First-principles data

When CsLi₂BiBr₆ in #148 is calculated with SCAN0, the calculated min. direct gap is 5.146 eV. We ran LAK on Sc₃Ga₂Al₂N₇ in #166 (lattice parameters set to Sc₃In₂Al₂N₇ values) and found that its calculated min. direct gap is 1.702 eV. We ran PBEsol0 on ScAlTa₂O₈ in #65 and found that its calculated min. direct gap is 4.696 eV. When ordered GaSb₀.₇₅P₀.₂₅ in #215 is calculated with DFT-HSE06, the calculated min. direct gap is 0.837 eV. Experimentally, Mg2GeO4 (spinel, Fd-3m) has an optical gap of 5.1 eV (film, spectroscopic ellipsometry). We ran r²SCAN+SOC on Mg2GeO4 in Imma (at 12 GPa) and found that its calculated min. direct gap is 4.127 eV. When SnHgS₂ in #156 (ε_[112̄0] = +0.5%, uniaxial) is calculated with r²SCAN+SOC (remark: doubtful: it relaxed to a cell whose proportions differ from the given one's by over 8%), the calculated min. direct gap is 0.951 eV. When ordered Ba₂ZnAs₁.₅P₀.₅ in #8 is calculated with PBEsol0, the calculated min. direct gap is 1.962 eV. We ran HSE06@PBE on gold(I) chloride (AuCl) in #141 ((001) plane strained biaxially by +3%) and found that its calculated min. direct gap is 2.686 eV.